First-principles data

Crystal & Space group & Case & Theory & Remark & Result \\
\hline
CeRuSn & C2/m & (001) surface, 19.2 Å film & GGA-PBEsol & doubtful: the average over energy may be far from the value at the Fermi level itself, and can even change the other way & density of states within about 0.2 eV of the Fermi level 1.157 states/eV per atom \\
Ca3YZr2N6 & C2/m & (010) face, 10.0 Å film & LDA & - & density of states within about 0.2 eV of the Fermi level 0.642 states/eV per atom \\
RhCo2Ni2Al5 & P4/mmm & - & r²SCAN & - & density of states within about 0.2 eV of the Fermi level 0.299 states/eV per atom; spin polarisation near the Fermi level 15.02 %; largest spin moment on one atom 0.718 μB \\
YScAuAg & F-43m & (110) face, 9.8 Å film & r²SCAN & - & density of states within about 0.2 eV of the Fermi level 0.895 states/eV per atom \\